Computed values

BaPbHf2O6 (space group Fm-3m) by DFT-r2SCAN → cell volume per atom 14.3 Å3/atom
Ta2MoO6 (space group P42/mnm) by HSE12s+SOC → cell volume per atom 11.5 Å3/atom
monoclinic Zn$_5$S$_2$SeTe$_2$ (space group #8) by Stillinger-Weber (force field) → cell volume per atom 23.9 Å3/atom
orthorhombic B$_3$AlNP$_3$ (space group #38) by DFT-HSE06 → cell volume per atom 11.7 Å3/atom
tetragonal Sc$_2$RuBi (space group #123) by r²SCAN+SOC → cell volume per atom 21.1 Å3/atom
tetragonal Pt$_4$Pd$_5$Zn$_4$ (space group #87) by PET-OMat-S (machine-learned potential) → cell volume per atom 14.9 Å3/atom
monoclinic Mg$_8$Rh$_2$Au (space group #12) by DFT-PBEsol → cell volume per atom 17.9 Å3/atom
orthorhombic CdHg$_3$S$_2$TeSe (space group #38) by PET-MAD-S 1.6 (machine-learned potential) → cell volume per atom 29.1 Å3/atom
cubic ordered V$_3$As$_{0.75}$P$_{0.25}$ (space group #202) by SevenNet-0 (machine-learned potential) → cell volume per atom 13.3 Å3/atom
tetragonal LaMnTiGe$_2$ (space group #119) by DFT-PBEsol → cell volume per atom 18.8 Å3/atom
orthorhombic Ta$_2$CoIrGe$_2$ (space group #26) by PET-OMat-S (machine-learned potential) → cell volume per atom 15.0 Å3/atom
tetragonal ordered MgS$_{0.8}$Se$_{0.2}$ (space group #139) by DFT-r2SCAN → cell volume per atom 18.2 Å3/atom